Computed values

compound & system & method & remark & result \\
\hline
amorphous HfO2 network & reaction Hf-O + NH3 → Hf-NH2 + H-O of one molecule with one Hf-O bond, for one representative 2.25 Å Hf–O bond, attacked Hf coordinated by 6 O, leaving O by 3 Hf, at 106° and 140° to the breaking bond & transition-state theory on r²SCAN+rVV10 & not checked against measurements; a learned potential made the glass; other bonds change too; the search is unsure in glasses with a metal; includes the molecule's move from another atom, where it may react more easily; the attacked bond doesn't fully break; no tunnelling or back reaction & lg k at 400 °C (rate constant k in s⁻¹, reactant molecule already beside the bond) 0.6; lg k at 900 °C (rate constant k in s⁻¹, reactant molecule already beside the bond) 5.9 \\
a-SiCN:H with 39 at.% H (modeled as Si36N22C28H54) & reaction Si-N + CH3OH → Si-OCH3 + H-N of one molecule with one Si-N bond, one bond picked for low E_TS, r = 1.77 Å, attacked Si coordination: 2 N + 2 C, leaving N coordination: 1 H + 2 Si at 116°/118° to the bond & transition-state theory on r²SCAN+rVV10 & not checked against measurements; the glass is a bond-switching model; may be several orders of magnitude too high; the attacked bond doesn't fully break; no tunnelling or back reaction & lg k at 25 °C (rate constant k in s⁻¹, reactant molecule already beside the bond) -2.7; log10(r/s⁻¹) for the per-bond rate r at 25 °C and an equilibrium gas pressure of 1 bar -2.7 \\
inward migration of atomic hydrogen at the (100) surface of rhodium & H coverage 1.7 × 10¹⁴ cm⁻², on-surface → subsurface (to 2.15 Å depth), lowest-energy site for each, w/o tunneling & BEEF-vdW + harmonic transition-state theory on rescaled rev-vdW-DF2 geometries and vibrations & - & log10 k (k in s⁻¹) at 200 °C 1.3; log10 k (k in s⁻¹) at 300 °C 3.3; log10 k (k in s⁻¹) at 400 °C 4.7 \\
inward diffusion of S at the Ir(111) surface & 1.7 S atoms/nm², from its most stable site on the surface to that up to 2.15 Å deep & BEEF-vdW + harmonic transition-state theory on rescaled rev-vdW-DF2 geometries and vibrations & not checked against measurements & log10 k (k in s⁻¹) at 200 °C -30.5; log10 k (k in s⁻¹) at 300 °C -23.0; log10 k (k in s⁻¹) at 400 °C -17.6 \\
the gas-phase reaction SiBr(CH3)3 → Si(CH2)(CH3)2 + HBr & - & transition-state theory on ωB97M(2)//PBE0-D3(BJ) with Lindemann falloff & the same calculation in ωB97M-V missed its lab check on main-group rates; the saddle lies below the separated products & base-10 logarithm of the reaction rate constant in s⁻¹ at 300 °C in N2 at 100 Pa -14.1 \\
outward diffusion of C at the Al/Sc-terminated Al3Sc(111) surface & 1.1 C atoms/nm², from its most stable site 2.15 to 4.3 Å deep to that up to 2.15 Å deep & rev-vdW-DF2 + harmonic transition-state theory & not checked against measurements; run without spin, though it may be magnetic & log10 k (k in s⁻¹) at 200 °C -4.7; log10 k (k in s⁻¹) at 300 °C -1.6; log10 k (k in s⁻¹) at 400 °C 0.6 \\
amorphous GeS2 network & reaction Ge-S + HF → Ge-F + H-S of one molecule with one Ge-S bond, one site chosen for a low-lying TS, d(Ge–S) = 2.35 Å, ∠Ge–S–Ge = 83°, 2 S on the attacked Ge, 2 Ge on the leaving S & transition-state theory on r²SCAN+rVV10 & not checked against measurements; a learned potential made the glass; may be several orders of magnitude too high; the attacked bond doesn't fully break; no tunnelling or back reaction & lg k at 25 °C (rate constant k in s⁻¹, reactant molecule already beside the bond) 8.9; log10(r/s⁻¹) for the per-bond rate r at 25 °C and an equilibrium gas pressure of 1 bar 6.6 \\
OSG (SiCOH) with two methyl groups per three Si atoms (modeled as Si27C18O45H54) & reaction Si-CH3 + CH3OH → Si-OCH3 + CH4 of one molecule with one Si-CH3 bond, at one 1.84 Å bond picked for a low transition state and for a low product, with the attacked Si bonded to 3 O and 1 C, and the leaving C to 3 H and 1 Si at angles of 109°, 112° and 112° to the bond & transition-state theory on r²SCAN+rVV10 & not checked against measurements; the glass is a bond-switching model; may be several orders of magnitude too high; no tunnelling or back reaction & lg k at 25 °C (rate constant k in s⁻¹, reactant molecule already beside the bond) -19.8; log10(r/s⁻¹) for the per-bond rate r at 25 °C and an equilibrium gas pressure of 1 bar -19.8 \\
hydrogenated amorphous silicon nitride (a-SiN:H, 20 at.% H, Si44N62H26 supercell) & reaction Si-H + H2S → Si-SH + H2 of one molecule with one Si-H bond, single representative site, d(Si–H) = 1.48 Å, attacked Si coordination: 1 H + 3 N, leaving H coordination: 1 Si & transition-state theory on r²SCAN+rVV10 & not checked against measurements; the glass is a bond-switching model; may be several orders of magnitude too high; no tunnelling or back reaction & lg k at 25 °C (rate constant k in s⁻¹, reactant molecule already beside the bond) -7.9; log10(r/s⁻¹) for the per-bond rate r at 25 °C and an equilibrium gas pressure of 1 bar -28.4 \\
inward diffusion of H at the Al-terminated γ-TiAl(110) surface & indices of the four-atom cell, 1.5 H atoms/nm², from its most stable site on the surface to that up to 2.15 Å deep, no tunneling & BEEF-vdW + harmonic transition-state theory on rescaled rev-vdW-DF2 geometries and vibrations & not checked against measurements & log10 k (k in s⁻¹) at 200 °C 2.1; log10 k (k in s⁻¹) at 300 °C 4.0; log10 k (k in s⁻¹) at 400 °C 5.4 \\
inward migration of N at the IrSi(011) surface with Si termination & axes b < a < c, 1.3 N atoms/nm², from its most stable site on the surface to that up to 2.15 Å deep & BEEF-vdW + harmonic transition-state theory on rescaled rev-vdW-DF2 geometries and vibrations & not checked against measurements; a whole plane shifted sideways, so it may depend on the slab's size & log10 k (k in s⁻¹) at 200 °C -8.4; log10 k (k in s⁻¹) at 300 °C -4.6; log10 k (k in s⁻¹) at 400 °C -2.0 \\
outward diffusive transport of O at the mixed Al–Co termination of CoAl(110) & least strongly bound atom of the O adlayer (10.3 nm⁻², 7 per cell), from its lowest-energy site within 2.15 Å below the surface to its lowest-energy adsorption site, other adatoms remaining on the surface & BEEF-vdW + harmonic transition-state theory on rescaled rev-vdW-DF2 geometries and vibrations & not checked against measurements; metastable, as a structure with another adatom moved lies lower; magnetic, but relaxed without spin & log10 k (k in s⁻¹) at 200 °C 13.0; log10 k (k in s⁻¹) at 300 °C 13.0; log10 k (k in s⁻¹) at 400 °C 13.0 \\
amorphous hydrogenated silicon carbide (a-SiC:H) containing 42 at.% hydrogen (Si40C44H60 model) & reaction Si-H + NH3 → Si-NH2 + H2 of one molecule with one Si-H bond, attack at Si bearing 1 H and 3 C, leaving H attached to 1 Si, at one 1.5 Å bond selected for a low-energy TS & transition-state theory on r²SCAN+rVV10 & not checked against measurements; the glass is a bond-switching model; other bonds change too; may be several orders of magnitude too high; rough, as the saddle's unstable mode wasn't resolved; no tunnelling or back reaction & lg k at 25 °C (rate constant k in s⁻¹, reactant molecule already beside the bond) -19.3; log10(r/s⁻¹) for the per-bond rate r at 25 °C and an equilibrium gas pressure of 1 bar -22.2 \\
hydrogen outdiffusion at the molybdenum (110) surface & the most weakly bound atom of an adsorbed layer of 14.3 H atoms/nm² (8 per cell), with the others left on the surface, from its most stable site up to 2.15 Å deep to that on the surface, no tunneling & BEEF-vdW + harmonic transition-state theory on rescaled rev-vdW-DF2 geometries and vibrations & not checked against measurements; rough, as the saddle is mainly a motion of other atoms; the saddle leads to a state with another adatom moved & log10 k (k in s⁻¹) at 200 °C 12.7; log10 k (k in s⁻¹) at 300 °C 12.8; log10 k (k in s⁻¹) at 400 °C 12.9 \\
outward diffusion of N at the Al/Ni-terminated NiAl(110) surface & 1.4 N atoms/nm², from its most stable site 2.15 to 4.3 Å deep to that up to 2.15 Å deep & BEEF-vdW + harmonic transition-state theory on rescaled rev-vdW-DF2 geometries and vibrations & not checked against measurements & log10 k (k in s⁻¹) at 200 °C 9.0; log10 k (k in s⁻¹) at 300 °C 9.7; log10 k (k in s⁻¹) at 400 °C 10.2 \\
amorphous Ga2O3 network & reaction Ga-O + H2O → Ga-OH + H-O of one molecule with one Ga-O bond, for one representative 1.84 Å Ga–O bond, attacked Ga coordinated by 5 O, leaving O by 3 Ga, at 99° and 129° to the breaking bond & transition-state theory on r²SCAN+rVV10 & not checked against measurements; a learned potential made the glass; other bonds change too; the search is unsure in glasses with a metal; includes the molecule's move from another atom, where it may react more easily; the attacked bond doesn't fully break; no tunnelling or back reaction & lg k at 400 °C (rate constant k in s⁻¹, reactant molecule already beside the bond) 0.0; lg k at 900 °C (rate constant k in s⁻¹, reactant molecule already beside the bond) 5.7 \\